Calculations on a neutral Rh interstitial in tetragonal Ba-Rh-Al compound BaRhAl₆ (space group P4/mmm, No. 123) (32-atom host supercell) with SCAN+rVV10 yield an electronic DOS in a window of about ±0.4 eV centered on the Fermi energy of 0.373 states/eV per atom.

With DFT-HSE06, we obtain for Br substituting for S (site 3 of 3) in La3TiAlS7 (space group P63) (1 in 14) (remark: doubtful: the cells may be in different spin or electronic states, so their differences needn't come from the stated change) a ΔE_sub of 0.69 eV.